Simulation summary

crystal; space group; case; functional; remark; result
alpha-Al2O3; R-3c; C on O's site next to a vacancy of O, in its lowest form at each charge; DFT-r2SCAN; not checked against measurements; "P_min (q = +2, EF at VBM), lowest principal value of the elastic dipole tensor Pij (P > 0 for expansion) -0.1 eV; middle of the three eigenvalues of the elastic dipole P, charge state q = +2, Fermi level pinned at the VBM, P > 0 for expansion 6.3 eV; maximum principal elastic dipole, charge +2, EF − E_VBM = 0 (positive for expansion) 16.3 eV"
monoclinic ZrO2; P21/c; interstitial O next to interstitial O, in its lowest form at each charge; DD-r2SCAN; not checked against measurements; "P_min (q = +2, EF at VBM), lowest principal value of the elastic dipole tensor Pij (P > 0 for expansion) 3.7 eV; middle of the three eigenvalues of the elastic dipole P, charge state q = +2, Fermi level pinned at the VBM, P > 0 for expansion 12.6 eV; maximum principal elastic dipole, charge +2, EF − E_VBM = 0 (positive for expansion) 15.6 eV"
4H-SiC; P6_3mc; complex of a vacant Si site and a N atom occupying a Si lattice site, in the lowest form on its migration path; DFT-r2SCAN; "the supercell may bias an open shell's anisotropy; not checked against measurements"; "P_min (q = -2, EF at VBM), lowest principal value of the elastic dipole tensor Pij (P > 0 for expansion) -21.0 eV; middle of the three eigenvalues of the elastic dipole P, charge state q = -2, Fermi level pinned at the VBM, P > 0 for expansion -9.0 eV; maximum principal elastic dipole, charge -2, EF − E_VBM = 0 (positive for expansion) -6.5 eV"
sinoite (Si2N2O); -; F atom occupying an O lattice site, in its lowest form at each charge; DFT-HSE06; not checked against measurements; "P_min (q = +1, EF at VBM), lowest principal value of the elastic dipole tensor Pij (P > 0 for expansion) -4.5 eV; middle of the three eigenvalues of the elastic dipole P, charge state q = +1, Fermi level pinned at the VBM, P > 0 for expansion -0.4 eV; maximum principal elastic dipole, charge +1, EF − E_VBM = 0 (positive for expansion) 1.4 eV"
diamond cubic Si; Fd-3m; B on Si's site next to interstitial H, in its lowest form at each charge; DFT-HSE06; -; "minimum principal component of the elastic dipole tensor for q = 0 (positive = expansive) -6.3 eV; second-largest principal component of the elastic dipole tensor for charge state 0 (positive if the defect expands the lattice) -6.3 eV; elastic dipole tensor, max. principal value (q = 0, > 0 for expansion) -0.3 eV"
beta-Ga2O3; -; complex of the O self-interstitial and a Ge atom occupying a Ga lattice site, in its lowest form at each charge; DFT-HSE06; not checked against measurements; "P_min (q = -1, EF at VBM), lowest principal value of the elastic dipole tensor Pij (P > 0 for expansion) 7.7 eV; middle of the three eigenvalues of the elastic dipole P, charge state q = -1, Fermi level pinned at the VBM, P > 0 for expansion 14.9 eV; maximum principal elastic dipole, charge -1, EF − E_VBM = 0 (positive for expansion) 15.7 eV"
wurtzite AlN; P6_3mc; Ge atom occupying a N lattice site, in its lowest form at each charge; DD-r2SCAN; not checked against measurements; "minimum principal component of the elastic dipole tensor for q = 0 (positive = expansive) 21.0 eV; second-largest principal component of the elastic dipole tensor for charge state 0 (positive if the defect expands the lattice) 26.5 eV; elastic dipole tensor, max. principal value (q = 0, > 0 for expansion) 28.1 eV"
cubic diamond (C); -; complex of substitutional O and substitutional O, in its lowest form at each charge; DD-r2SCAN; -; "P_min (q = +1, EF at VBM), lowest principal value of the elastic dipole tensor Pij (P > 0 for expansion) -5.7 eV; middle of the three eigenvalues of the elastic dipole P, charge state q = +1, Fermi level pinned at the VBM, P > 0 for expansion 17.3 eV; maximum principal elastic dipole, charge +1, EF − E_VBM = 0 (positive for expansion) 25.6 eV"
β-Si3N4; -; S interstitial, in the lowest form on its migration path; DFT-HSE06; not checked against measurements; "minimum principal component of the elastic dipole tensor for q = 0 (positive = expansive) 5.8 eV; second-largest principal component of the elastic dipole tensor for charge state 0 (positive if the defect expands the lattice) 6.4 eV; elastic dipole tensor, max. principal value (q = 0, > 0 for expansion) 9.3 eV"
monoclinic HfO2; P21/c; F on O's site next to Si on Hf's site, in its lowest form at each charge; DFT-r2SCAN; not checked against measurements; "P_min (q = +1, EF at VBM), lowest principal value of the elastic dipole tensor Pij (P > 0 for expansion) -10.9 eV; middle of the three eigenvalues of the elastic dipole P, charge state q = +1, Fermi level pinned at the VBM, P > 0 for expansion -9.3 eV; maximum principal elastic dipole, charge +1, EF − E_VBM = 0 (positive for expansion) 5.0 eV"
InGaZnO4; P2/m; complex of a Sn atom occupying a Ga lattice site and a N atom occupying an O lattice site, with its cations ordered, in its lowest form at each charge; DFT-r2SCAN; "the supercell may bias an open shell's anisotropy; not checked against measurements"; "P_min (q = +1, EF at VBM), lowest principal value of the elastic dipole tensor Pij (P > 0 for expansion) 9.2 eV; middle of the three eigenvalues of the elastic dipole P, charge state q = +1, Fermi level pinned at the VBM, P > 0 for expansion 10.1 eV; maximum principal elastic dipole, charge +1, EF − E_VBM = 0 (positive for expansion) 15.5 eV"
wurtzite GaN; -; complex of a vacant N site and a B atom occupying a Ga lattice site, in its lowest form at each charge; DFT-r2SCAN; not checked against measurements; "P_min (q = +1, EF at VBM), lowest principal value of the elastic dipole tensor Pij (P > 0 for expansion) -19.8 eV; middle of the three eigenvalues of the elastic dipole P, charge state q = +1, Fermi level pinned at the VBM, P > 0 for expansion -19.8 eV; maximum principal elastic dipole, charge +1, EF − E_VBM = 0 (positive for expansion) -3.3 eV"
hexagonal La2O3; -; C atom occupying an O lattice site, in its lowest form at each charge; DFT-r2SCAN; "the supercell may bias an open shell's anisotropy; not checked against measurements"; "P_min (q = -1, EF at VBM), lowest principal value of the elastic dipole tensor Pij (P > 0 for expansion) 5.8 eV; middle of the three eigenvalues of the elastic dipole P, charge state q = -1, Fermi level pinned at the VBM, P > 0 for expansion 7.1 eV; maximum principal elastic dipole, charge -1, EF − E_VBM = 0 (positive for expansion) 7.1 eV"
wurtzite ZnO; P6_3mc; complex of a vacant O site and a Li atom occupying a Zn lattice site, in its lowest form at each charge; DD-r2SCAN; not checked against measurements; "P_min (q = +1, EF at VBM), lowest principal value of the elastic dipole tensor Pij (P > 0 for expansion) 6.0 eV; middle of the three eigenvalues of the elastic dipole P, charge state q = +1, Fermi level pinned at the VBM, P > 0 for expansion 8.1 eV; maximum principal elastic dipole, charge +1, EF − E_VBM = 0 (positive for expansion) 9.1 eV"